Calculated properties

At the HSE06 level, a near-interface oxygen vacancy in the Al₂O₃/As-terminated In₀.₅Ga₀.₅As(001) stack (1.3 Å into the amorphous Al2O3 from interface 2, the lower As-terminated (001) face of In0.5Ga0.5As against Al2O3, at a site bonded to 3 Al) (remark: one site in one model; includes a wider rearrangement of the stack; not converged with the cell's size; a lower structure may be missing; this method missed its lab check) shows a +2/0 CTL relative to the In₀.₅Ga₀.₅As VBM of 0.34 eV, an E_C − E_t (+2/0, In₀.₅Ga₀.₅As) of 0.18 eV, a Fermi level above the amorphous Al₂O₃ VBM at which charge states +2 and 0 have equal formation energy of 3.97 eV and a (+2/0) charge transition level below the CBM of amorphous Al₂O₃ of 1.46 eV.